compound; symmetry; system; method; length of the most stretched In–N bond at 0% tensile strain [Å]; length of the most stretched In–N bond at 1% tensile strain [Å]; length of the most stretched In–N bond at 2.5% tensile strain [Å]; length of the most stretched In–N bond at 5% tensile strain [Å]; length of the most stretched In–N bond at 7.5% tensile strain [Å]; length of the most stretched In–N bond at 10% tensile strain [Å]
indium(III) nitride; P6_3mc, no. 186; WZ, [0001] tension, other σ_ij = 0; DFT (r2SCAN); 2.171; 2.177; 2.188; 2.213; 2.245; 2.286